DFT results

Crystal & Space group & Functional & Result \\
\hline
Co2 Sc1 Zr3 & Pmc2$_{1}$, no. 26 & r²SCAN & Sc-3d N(E$_{F}$) per eV per Sc atom 0.86; Zr-4d N(E$_{F}$) per eV per Zr atom 0.93; Co-3d N(E$_{F}$) per eV per Co atom 0.48 \\
Cr1 Ge1 Ti1 & P-62m, no. 189 & r²SCAN & μ_0M_s 0.45 T; spin polarisation P(E$_{F}$) 6 % \\